DFT results

formula, space group, system, method, average screening-induced shift of the cadmium 3d5/2 level [eV]
ordered Mg₀.₅Cd₀.₅Te₀.₅Se₀.₅, R3m, element: Cd, r2SCAN, 0.93